GLLB-SC gives a sheet of 2H-WTe2 (P63/mmc) (2 layers) a calculated band gap of 1.47 eV. As measured, WTe2 (1T', 6-layer polytype) has a band gap of 0.06 eV (quantum spin Hall monolayer on bilayer graphene/6H-SiC, ARPES). DFT-PBE gives a neutral Al vacancy (site 2 of 2) in GaAl2N3 (P3m1) (under +2% of biaxial strain in the (0001) plane ({111} on the underlying cubic axes), 24-atom cell) a mean outward shift of the defect site's first shell of neighbours of 0.254 Å and a largest shift of a host atom of 0.259 Å. DFT (LDA) predicts that Ni5Pt3Si8 (Cm, monoclinic) has a density of states within about 0.4 eV of the Fermi level of 0.312 states/eV per atom. PET-OMat-S (machine-learned potential) gives a bismuth atom occupying a tellurium lattice site (next to 1 Cd and 3 Hg) in HgCd2STe2 (P3m1, trigonal) (1 in 8) a substitution energy of 1.17 eV. PET-MAD-S 1.6 (machine-learned potential) predicts that neutral interstitial copper in CuSrSb (P6_3/mmc, hexagonal) (24-atom cell, from the pure elements) has a defect formation energy of 1.52 eV. PW91 predicts that a (0001) thin film of Te (about 12 Å thick, with Se for the outermost Te) (remark: doubtful) has a density of states within about 0.2 eV of the Fermi level of 0.086 states/eV per atom. DFT (LDA) predicts that a neutral Sb-on-Ge antisite in GeBiSbS4 (R3m) (28-atom cell) has a calculated widest gap near the Fermi level of 0.249 eV and a calculated gap between filled and empty levels of 0.000 eV. SevenNet-0 (machine-learned potential) predicts that a neutral Zr vacancy in cubic BaZrO3 (Pm-3m) (40-atom cell, from the pure elements) has a defect formation energy of 15.58 eV. optB88-vdW gives a sulfur atom occupying a carbon lattice site (next to 3 Ti and 3 V) in VTi3C2N2 (R3m, rhombohedral) (25% S) a density of states within about 0.4 eV of the Fermi level of 0.460 states/eV per atom. PET-OMat-S (machine-learned potential) gives CsCl-type LiMg(110) (14.5 Å film) a surface energy of 0.61 J/m2. DFT (LDA) predicts that Cu3InO2(0001) (R-3m, rhombohedral) (13.0 Å film) has a calculated band gap of 0.32 eV. DFT-PBE predicts that cubic SnMg2(111) (3.9 Å film) (remark: doubtful: it includes the strain energy of another functional's geometry) has a surface energy of 0.50 J/m2. DFT-PBEsol predicts that Al4PAs2Sb (Cm) has a shortest distance between two atoms of 2.377 Å. DFT-PBEsol gives a neutral Zn-on-Ca antisite in Ca2ZnN2 (I4/mmm) (25-atom cell, from the pure elements) a defect formation energy of 3.01 eV. MACE-MPA-0 (machine-learned potential) predicts that Al4PSb2As (I-4, tetragonal) has a volume of 25.4 Å³/atom. DFT-PBE gives a nickel atom occupying a cobalt lattice site in cubic Laves phase Co2Ta (1 in 16) a lattice constant a of 6.727 Å, a mean distance from the doped site to its 6 nearest neighbours of 2.385 Å and a change in volume per atom of 0.090 %.